{"formula": "Mg2O5S", "sg": "C2/m, No. 12", "xc": "r²SCAN", "Bader volume averaged over Mg sites [Å3]": 5.0, "Bader volume averaged over S sites [Å3]": 3.4, "Bader volume averaged over O sites [Å3]": 16.7}